With GGA-PBEsol, we obtain for ClCsF₆ in R3̄ (ε_biax = +0.8% in the (0001) plane) (remark: without LO-TO splitting) a highest zone-center phonon frequency of 589 cm⁻¹.
With GGA-PBEsol, we obtain for CsLiRbSb in P2₁/m (remark: without LO-TO splitting) a highest zone-center phonon frequency of 437 cm⁻¹.
With r²SCAN, we obtain for AsBaO₃ in R3m (remark: without LO-TO splitting) a highest zone-center phonon frequency of 825 cm⁻¹.
With GGA-PBEsol, we obtain for Cs₂GeHgSe₄ in I4̄2m (uniaxial strain ∥ [110]: -1.2%) (remark: without LO-TO splitting) a highest zone-center phonon frequency of 263 cm⁻¹.